HISS + one-dimensional multiphonon theory with HSE06 coupling gives a substitutional cobalt impurity at the hafnium site in monoclinic HfO<sub>2</sub> (space group P2<sub>1</sub>/c, No. 14) (net magnetization 5 μB (q = 0), 4 μB (q = -1)) (remark: the same atoms are lower as another defect; the host also self-traps holes; near or past the s-wave limit, so it only shows fast capture; such values missed their lab check badly, and real capture can be far faster) a direct NMP hole capture cross section, 300 K, charge state -1 of 9e-13 cm².
HISS + one-dimensional multiphonon theory with HSE06 coupling predicts that a manganese substitutional in diamond cubic Si (space group Fd-3m, No. 227) (net magnetization 4 μB (q = -1), 5 μB (q = -2)) (remark: such values missed their lab check badly, and real capture can be far faster) has an electron-capture cross section of the -1 charge state at 300 K, direct multiphonon process of 3.1e-18 cm².
HISS + one-dimensional multiphonon theory with HSE06 coupling gives interstitial tungsten in wurtzite GaN (spin state with total moment 1 μB for defect charge +3 and 2 μB for defect charge +2, metastable form of the defect at charge +2) (remark: from an extrapolated curve; near or past the s-wave limit, so it only shows fast capture; depends on where the coupling is taken; such values missed their lab check badly, and real capture can be far faster) an electron-capture cross section of the +3 charge state at 300 K, direct multiphonon process of 8.3e-17 cm².
r2SCAN + one-dimensional multiphonon theory with HSE06 coupling predicts that a substitutional rhodium impurity at the silicon site in β-Si<sub>3</sub>N<sub>4</sub> (net magnetization 1 μB (q = 0), 2 μB (q = -1)) (remark: from an extrapolated curve; other routes probably dominate; such values missed their lab check badly, and real capture can be far faster) has a direct NMP hole capture cross section, 300 K, charge state -1 of 5.2e-17 cm².